Calculated properties

Compound & Symmetry & Case & Theory & Remark & Result \\
\hline
N6NbTa5 & P-6, no. 174 & neutral vacancy on the tantalum sublattice (V_Ta) (site 3 of 4), 36-atom cell & DFT-PBEsol & - & density of states within about 0.4 eV of the Fermi level 0.196 states/eV per atom \\
MoNbSi6W & Fmm2, no. 42 & - & DFT-PBEsol & doubtful: the average over energy may be far from the value at the Fermi level itself, and can even change the other way & density of states within about 0.4 eV of the Fermi level 0.259 states/eV per atom \\
SnTi3 & Pm-3m, no. 221 & neutral titanium on the tin site (Ti_Sn), 32-atom cell & DFT-r2SCAN & - & density of states within about 0.4 eV of the Fermi level 1.300 states/eV per atom \\
Ti3PdSi4 & Pm & Bi substituting for Si (site 4 of 4), 25% Bi & DFT-PBEsol & - & density of states within about 0.4 eV of the Fermi level 0.558 states/eV per atom \\
CoFe4Ni2Pt & P4/mmm, no. 123 & - & DFT (LDA) & - & density of states within about 0.4 eV of the Fermi level 1.115 states/eV per atom; spin polarisation near the Fermi level -6.05 %; largest spin moment on one atom 2.394 μB \\
hcp Hf & P63/mmc, no. 194 & neutral interstitial nitrogen (N_i), 36-atom cell & DFT-PBE & - & density of states within about 0.4 eV of the Fermi level 0.816 states/eV per atom \\
α-ZrSi & Pnma & - & DFT-PBE & - & density of states within about 0.4 eV of the Fermi level 0.309 states/eV per atom \\
BW2 & I4/mcm, no. 140 & molybdenum dopant on a tungsten site (Mo_W), under -2% of biaxial strain in the (001) plane, 1 in 16 & DFT-PBE & - & density of states within about 0.4 eV of the Fermi level 0.552 states/eV per atom \\
HfTaNbC3 & I4mm & B substituting for C (next to 4 Hf, 1 Nb and 1 Ta), 16.7% B & DFT-r2SCAN & - & density of states within about 0.4 eV of the Fermi level 0.295 states/eV per atom \\
CGeSi2 & R3m, no. 160 & - & DFT-PBE & - & density of states within about 0.4 eV of the Fermi level 0.263 states/eV per atom \\
S2ScSi2V & P4mm, no. 99 & - & DFT-r2SCAN & - & density of states within about 0.4 eV of the Fermi level 0.408 states/eV per atom \\
costibite (CoSSb) & - & - & DFT-PBEsol & - & density of states within about 0.4 eV of the Fermi level 0.258 states/eV per atom \\
Ge2IrNiPd2 & P4/nmm, no. 129 & - & revPBE & - & density of states within about 0.4 eV of the Fermi level 0.423 states/eV per atom \\
Au5Sr & P6/mmm, no. 191 & - & DFT-PBEsol & - & density of states within about 0.4 eV of the Fermi level 0.362 states/eV per atom \\
CdNa2Pb & F-43m, no. 216 & tin dopant on a cadmium site (Sn_Cd), 1 in 8 & DFT-PBEsol & - & density of states within about 0.4 eV of the Fermi level 0.278 states/eV per atom \\
AlB2-type B2Hf & - & aluminum dopant on a boron site (Al_B), under +1.6% of biaxial strain in the (0001) plane, 1 in 16 & LAK & - & density of states within about 0.4 eV of the Fermi level 0.085 states/eV per atom \\
S2Se2TaW & P3m1, no. 156 & antimony dopant on a tantalum site (Sb_Ta), 1 in 4 & DFT-PBE & - & density of states within about 0.4 eV of the Fermi level 0.236 states/eV per atom \\
Mo2Ta3W & Amm2, no. 38 & - & DFT-r2SCAN & - & density of states within about 0.4 eV of the Fermi level 0.672 states/eV per atom \\
C5Hf2NbTaTi & Imm2, no. 44 & - & DFT-r2SCAN & - & density of states within about 0.4 eV of the Fermi level 0.241 states/eV per atom; energy of mixing from Hf2NbTi2C5 and Hf2NbTa2C5 in the Imm2 structure -20.94 meV/atom \\
AuPt & P4/mmm, no. 123 & - & DFT-PBEsol & doubtful & density of states within about 0.4 eV of the Fermi level 0.798 states/eV per atom \\
full-Heusler GeLiPd2 & - & - & DFT-r2SCAN & - & density of states within about 0.4 eV of the Fermi level 0.429 states/eV per atom \\
BiIn & P4/nmm, no. 129 & germanium dopant on an indium site (Ge_In), 12.5% Ge & DFT-PBEsol & - & density of states within about 0.4 eV of the Fermi level 0.365 states/eV per atom \\
FeB-type HfSi & - & neutral vacancy on the hafnium sublattice (V_Hf), 32-atom cell & DFT-PBE & - & density of states within about 0.4 eV of the Fermi level 0.367 states/eV per atom \\
ordered Ta0.25Nb0.75S2 & - & 2D sheet & DFT-PBEsol & doubtful & density of states within about 0.4 eV of the Fermi level 0.625 states/eV per atom \\
Zr2CN & P-3m1 & - & DFT-PBEsol & - & density of states within about 0.4 eV of the Fermi level 0.230 states/eV per atom \\
NbSi4TiW2 & Pmm2, no. 25 & neutral titanium on the tungsten site (Ti_W) (next to 4 Nb, 6 Si and 2 W), 32-atom cell & optB88-vdW & - & density of states within about 0.4 eV of the Fermi level 0.467 states/eV per atom \\
Co2NiPt & Pmmm, no. 47 & neutral interstitial carbon (C_i), 32-atom cell & DFT-PBEsol & - & density of states within about 0.4 eV of the Fermi level 1.125 states/eV per atom; spin polarisation near the Fermi level -62.38 %; largest spin moment on one atom 1.784 μB \\
NbMoN2 & P-6m2 & W substituting for Mo, 1 in 9 & DFT-PBE & - & density of states within about 0.4 eV of the Fermi level 0.414 states/eV per atom \\
CInTiZr & P-6m2, no. 187 & vanadium dopant on a titanium site, 25% V & DFT-PBEsol & - & density of states within about 0.4 eV of the Fermi level 0.416 states/eV per atom \\
AgGa2 & P4/mmm & - & DFT-PBE & - & density of states within about 0.4 eV of the Fermi level 0.336 states/eV per atom \\
WFeGa2Ge2 & P-4m2 & - & AM05 & - & density of states within about 0.4 eV of the Fermi level 0.649 states/eV per atom; spin polarisation near the Fermi level -22.88 %; largest spin moment on one atom 1.712 μB \\
MoNbS8W2 & P-6m2, no. 187 & neutral tungsten self-interstitial (W_i), 36-atom cell & r²SCAN+rVV10 & doubtful: the cells may differ in a second way, such as a distortion that only some of them made, so their differences needn't come from the stated change & density of states within about 0.4 eV of the Fermi level 0.351 states/eV per atom \\